Simulation summary

r2SCAN meta-GGA gives the Ca–vacancy complex (Ca_Ga–V_O) in β-Ga2O3 (on the O site with 3 Ga neighbours at a mean 1.91 Å and the Ga site with 6 O neighbours at a mean 2.00 Å, net spin 0 μB at charge +1 and 1 μB at charge 0) (remark: one charge is never the lowest (negative U); the host also self-traps holes; such energies were too low in their lab check) a vertical photoluminescence energy for hole capture at charge 0 of 0.63 eV.
r2SCAN meta-GGA gives the W–H complex (W_Hf–H_i) in monoclinic HfO2 (P21/c) (net spin 1 μB at charge 0 and 2 μB at charge -1) (remark: the host also self-traps holes; such energies were too low in their lab check) a vertical photoluminescence energy for hole capture at charge -1 of 2.69 eV.
DD-r²SCAN predicts that the Sn–H complex (Sn_Si–H_i) in alpha-quartz SiO2 (net spin 0 μB at charge +1 and 1 μB at charge 0) (remark: such values missed their lab check) has a vertical photoluminescence energy for electron capture at charge +1 of 2.38 eV, a vertical optical ionization energy, electron to the conduction band, initial charge state 0 of 6.98 eV, a vertical photoluminescence energy for hole capture at charge 0 of 3.60 eV and an optical ionization energy (vertical) for hole detrapping from charge +1 of 8.20 eV.
r2SCAN meta-GGA predicts that Fe on Ga's site next to interstitial F in wurtzite GaN (P63mc) (net spin 3 μB at charge +1 and 4 μB at charge 0, in a metastable form at charge 0) (remark: the same atoms are lower as another defect; may be a broken-symmetry spin state; the pair isn't bound at some charges; such energies were too low in their lab check) has a vertical photoluminescence energy for electron capture at charge +1 of 1.49 eV and an optical ionization energy (vertical) for hole detrapping from charge +1 of 0.87 eV.
HSE06 hybrid DFT gives the vacancy–H complex (V_O–H_i) in ordered Hf0.5Zr0.5O2 (Pc) (on the O site with 1 Hf + 2 Zr neighbours at a mean 2.11 Å, net spin 0 μB at charge -1 and 1 μB at charge -2, in a metastable form at charge -1) (remark: the host also self-traps holes; such energies were too low in their lab check) a vertical photoluminescence energy for hole capture at charge -2 of 4.07 eV.
r2SCAN meta-GGA predicts that the Mg–vacancy complex (Mg_In–V_In) in cubic In2O3 (on the In site with 6 O neighbours at a mean 2.18 Å and the In site with 6 O neighbours at a mean 2.19 Å, net spin 3 μB at charge +1 and 2 μB at charge 0) (remark: the same atoms are lower as another defect; such energies were too low in their lab check) has a vertical photoluminescence energy for electron capture at charge +1 of 0.98 eV.
HISS predicts that interstitial C in monoclinic ZrO2 (P21/c) (net spin 1 μB at charge -1 and 0 μB at charge -2, in a metastable form at charge -2) (remark: one charge is never the lowest (negative U); such values missed their lab check) has a vertical photoluminescence energy for electron capture at charge -1 of 0.49 eV and a vertical optical ionization energy, electron to the conduction band, initial charge state -2 of 3.02 eV.
HISS predicts that the Ca–vacancy complex (Ca_Al–V_Al) in aluminum nitride (AlN) (net spin 2 μB at charge -2 and 1 μB at charge -3, in a metastable form at charge -2) (remark: the pair isn't bound at some charges; such values missed their lab check) has a vertical photoluminescence energy for electron capture at charge -2 of 2.59 eV, a vertical optical ionization energy, electron to the conduction band, initial charge state -3 of 4.36 eV, a vertical photoluminescence energy for hole capture at charge -3 of 2.26 eV and an optical ionization energy (vertical) for hole detrapping from charge -2 of 4.03 eV.
r2SCAN meta-GGA predicts that Pd on Ga's site in zinc-blende GaP (F-43m) (net spin 2 μB at charge -1 and 1 μB at charge -2) (remark: the spin is unsure; such energies were too low in their lab check) has a vertical photoluminescence energy for electron capture at charge -1 of 0.49 eV, a vertical optical ionization energy, electron to the conduction band, initial charge state -2 of 0.81 eV, a vertical photoluminescence energy for hole capture at charge -2 of 1.04 eV and an optical ionization energy (vertical) for hole detrapping from charge -1 of 1.35 eV.
DD-r²SCAN gives the Si–H complex (Si_C–H_i) in cubic diamond (C) (net spin 0 μB at charge +1 and 1 μB at charge 0, in a metastable form at charge +1) (remark: the pair isn't bound at some charges; such values missed their lab check) a vertical photoluminescence energy for electron capture at charge +1 of 1.39 eV, a vertical optical ionization energy, electron to the conduction band, initial charge state 0 of 4.28 eV, a vertical photoluminescence energy for hole capture at charge 0 of 1.30 eV and an optical ionization energy (vertical) for hole detrapping from charge +1 of 4.19 eV.
HSE06 hybrid DFT predicts that La-site C (C_La) in hexagonal La2O3 (net spin 0 μB at charge -1 and 1 μB at charge -2, in a metastable form at charge -1) (remark: it has rearranged away from the named sites; one charge is never the lowest (negative U); the same atoms are lower as another defect; the host also self-traps holes; such energies were too low in their lab check) has a vertical photoluminescence energy for hole capture at charge -2 of 3.04 eV.
DD-r²SCAN predicts that the vacancy–O complex (V_Si–O_i) in 4H-SiC (on the hexagonal site of Si, net spin 0 μB at charge 0 and 1 μB at charge -1) (remark: the same atoms are lower as another defect; the spin is unsure; may be a broken-symmetry spin state; such values missed their lab check) has a vertical photoluminescence energy for electron capture at charge 0 of 0.87 eV, a vertical optical ionization energy, electron to the conduction band, initial charge state -1 of 1.87 eV, a vertical photoluminescence energy for hole capture at charge -1 of 1.63 eV and an optical ionization energy (vertical) for hole detrapping from charge 0 of 2.63 eV.
DD-r²SCAN gives the F–vacancy complex (F_O–V_O) in corundum (Al2O3) (net spin 1 μB at charge +2 and 0 μB at charge +1) (remark: the pair isn't bound at some charges; such values missed their lab check) a vertical photoluminescence energy for electron capture at charge +2 of 3.63 eV, a vertical optical ionization energy, electron to the conduction band, initial charge state +1 of 7.05 eV, a vertical photoluminescence energy for hole capture at charge +1 of 3.10 eV and an optical ionization energy (vertical) for hole detrapping from charge +2 of 6.52 eV.